{"compound": "orthorhombic Sc5Sb4Se", "space_group": "Immm, No. 71", "system": "neutral native Sc interstitial, 30-atom cell, from the pure elements", "method": "HSE06", "remark": "doubtful: it includes the strain energy of another functional's geometry", "energy of formation [eV]": 3.2}
{"compound": "SnGe11", "space_group": "Pm", "system": "neutral O interstitial, 24-atom cell, Sn-rich", "method": "HSE06", "remark": "doubtful: it includes the strain energy of another functional's geometry", "energy of formation [eV]": -1.3}
{"compound": "ScAl5N6", "space_group": "P3m1", "system": "neutral Al vacancy (site 4 of 5), 48-atom cell, from the pure elements", "method": "HSE06", "energy of formation [eV]": 9.3}
{"compound": "triclinic GeFCl", "space_group": "P1, No. 1", "system": "neutral missing Cl atom (2-fold site), 36-atom cell, from the pure elements", "method": "r2SCAN+rVV10", "remark": "doubtful: it includes the strain energy of another functional's geometry", "energy of formation [eV]": 3.3}
{"compound": "Al4AsSb3", "space_group": "I-42m", "system": "neutral Al vacancy (site 2 of 2), 32-atom cell, from the pure elements", "method": "PBEsol", "energy of formation [eV]": 2.6}
{"compound": "Ge2SeTe", "space_group": "R3m", "system": "neutral Te vacancy, 28-atom cell, from the pure elements", "method": "optB88-vdW", "remark": "doubtful: it includes the strain energy of another functional's geometry", "energy of formation [eV]": 2.2}
{"compound": "orthorhombic LaY3As4", "space_group": "Cmmm, No. 65", "system": "neutral native La interstitial, 32-atom cell, from the pure elements", "method": "PBEsol", "energy of formation [eV]": 3.3}
{"compound": "monoclinic ordered Sn0.5Ge0.5Sb2Te4", "space_group": "Pm, No. 6", "system": "neutral Te-on-Sb antisite defect (site 2 of 4), 28-atom cell, from the pure elements", "method": "rVV10", "energy of formation [eV]": 0.8}
{"compound": "SrPdNiSb2", "space_group": "P4/nmm", "system": "neutral Ni-on-Pd antisite, 30-atom cell, from the pure elements", "method": "PBEsol", "energy of formation [eV]": 0.5}
{"compound": "trigonal ordered Zr0.25Ti0.75Sb0.5P0.5", "space_group": "P3m1, No. 156", "system": "neutral missing P atom (next to 6 Ti), 32-atom cell, from the pure elements", "method": "PBEsol", "energy of formation [eV]": 4.6}
{"compound": "Cu2SiTe4", "space_group": "I-42m", "system": "neutral Si vacancy, 35-atom cell, from the pure elements", "method": "r2SCAN", "energy of formation [eV]": 1.4}
{"compound": "tetragonal YSc2InN", "space_group": "P4/mmm, No. 123", "system": "neutral Y-on-Sc antisite defect, 30-atom cell, from the pure elements", "method": "HSE06", "remark": "doubtful: it includes the strain energy of another functional's geometry", "energy of formation [eV]": 0.2}
{"compound": "rhombohedral Y8As4PSe3", "space_group": "R-3m, No. 166", "system": "neutral missing As atom (site 2 of 2), 32-atom cell, from the pure elements", "method": "LDA", "remark": "doubtful: it includes the strain energy of another functional's geometry", "energy of formation [eV]": 4.3}
{"compound": "orthorhombic MnAu5Zn2", "space_group": "Pbam, No. 55", "system": "neutral Mn-on-Zn antisite defect, 32-atom cell, from the pure elements", "method": "PBEsol", "energy of formation [eV]": 0.6}
{"compound": "ScAuGa", "space_group": "P63/mmc", "system": "neutral Ga-on-Sc antisite, 36-atom cell, from the pure elements", "method": "HSE06", "remark": "doubtful: it includes the strain energy of another functional's geometry", "energy of formation [eV]": 2.4}
{"compound": "hexagonal Ta4VN5", "space_group": "P-6m2, No. 187", "system": "neutral missing vanadium atom, 40-atom cell, from the pure elements", "method": "r2SCAN+D3(BJ)", "energy of formation [eV]": 4.3}
{"compound": "Hf4SSe3Te4", "space_group": "Pm", "system": "neutral Se vacancy (site 2 of 3), 24-atom cell, from the pure elements", "method": "rev-vdW-DF2", "remark": "doubtful: it includes the strain energy of another functional's geometry", "energy of formation [eV]": 4.2}
{"compound": "monoclinic Sn3GeSi10", "space_group": "Cm, No. 8", "system": "neutral missing Si atom (site 6 of 10), 42-atom cell, from the pure elements", "method": "LDA", "remark": "doubtful: it includes the strain energy of another functional's geometry", "energy of formation [eV]": 2.5}
{"compound": "tetragonal Au2Zn2In", "space_group": "I4/mmm, No. 139", "system": "neutral Zn-on-In antisite defect, 25-atom cell, from the pure elements", "method": "HSE06", "remark": "doubtful: it includes the strain energy of another functional's geometry", "energy of formation [eV]": 0.3}
{"compound": "In2Ga4AlSb7", "space_group": "Imm2", "system": "neutral H interstitial, 28-atom cell, from the pure elements", "method": "PET-OMat-S (machine-learned potential)", "energy of formation [eV]": 1.0}
{"compound": "tetragonal TiNb4C4", "space_group": "I4/m, No. 87", "system": "neutral Ti-on-Nb antisite defect, 36-atom cell, from the pure elements", "method": "r2SCAN+D3(BJ)", "energy of formation [eV]": -0.8}
{"compound": "triclinic VNCl4", "space_group": "P-1, No. 2", "system": "neutral missing N atom, 36-atom cell, from the pure elements", "method": "r2SCAN+rVV10", "energy of formation [eV]": -1.6}
{"compound": "HfTiPtS6", "space_group": "P3m1", "system": "neutral Pt interstitial, 36-atom cell, from the pure elements", "method": "SevenNet-0+D3(BJ) (machine-learned potential)", "energy of formation [eV]": 0.1}
{"compound": "tetragonal Mo4Cr5", "space_group": "I4/mmm, No. 139", "system": "neutral missing Cr atom (14-fold site), 27-atom cell, Mo-rich", "method": "r2SCAN", "energy of formation [eV]": 2.8}
{"compound": "cubic Rh7Ni", "space_group": "Fm-3m, No. 225", "system": "neutral missing Rh atom (next to 2 Ni and 10 Rh), 32-atom cell, Ni-rich", "method": "SevenNet-l3i5 (machine-learned potential)", "energy of formation [eV]": 0.9}
{"compound": "Cd2Zn3Te5", "space_group": "R3m", "system": "neutral Zn-on-Te antisite (site 4 of 5), 40-atom cell, from the pure elements", "method": "r2SCAN+D3(BJ)-ATM+SOC", "remark": "doubtful: it includes the strain energy of another functional's geometry", "energy of formation [eV]": 3.6}
{"compound": "rhombohedral Cd2In2O5", "space_group": "R3m, No. 160", "system": "neutral missing In atom (5-fold site), 36-atom cell, from the pure elements", "method": "PBEsol", "energy of formation [eV]": 7.7}
{"compound": "rhombohedral ordered Ta0.25Nb0.75W0.75Mo0.25", "space_group": "R3m, No. 160", "system": "neutral Nb-on-W antisite defect (next to 1 Mo, 4 Nb, 3 Ta and 6 W), 32-atom cell, from the pure elements", "method": "WC", "remark": "doubtful: it includes the strain energy of another functional's geometry", "energy of formation [eV]": 0.1}
{"compound": "orthorhombic LaPt", "space_group": "Cmcm, No. 63", "system": "neutral missing Pt atom, 24-atom cell, La-rich", "method": "PBEsol", "energy of formation [eV]": 0.0}
{"compound": "rhombohedral Tl3AsSe3 (thallium arsenic selenide)", "space_group": "R3m, No. 160", "system": "neutral missing Tl atom, 28-atom cell, from the pure elements", "method": "rev-vdW-DF2", "remark": "doubtful: it includes the strain energy of another functional's geometry", "energy of formation [eV]": 1.5}
{"compound": "tetragonal TiNi2Si2", "space_group": "I4/mmm, No. 139", "system": "neutral Ti-on-Si antisite defect, 25-atom cell, from the pure elements", "method": "r2SCAN", "energy of formation [eV]": 2.3}
{"compound": "triclinic HfTa2Nb5N8", "space_group": "P1, No. 1", "system": "neutral missing N atom (site 1 of 8), 32-atom cell, from the pure elements", "method": "HSE06", "remark": "doubtful: it includes the strain energy of another functional's geometry", "energy of formation [eV]": 2.8}